{"formula": "CrFe5", "sg": "Cmmm", "xc": "r2SCAN", "mean interband ε2 from 800 to 2500 nm": 47}
{"formula": "CaMnSiO4(OH)", "sg": "P212121", "xc": "r²SCAN+U shifted to the HSE06 gap", "refractive index at long wavelengths": 1.84, "electronic permittivity": 3.37, "refractive index at 589 nm": 1.88, "birefringence at long wavelengths": 0.071, "birefringence at 589 nm": 0.086, "Abbe number": 25, "experiment": "refractive index = 1.84 (mozartite, at 589 nm, least principal value)"}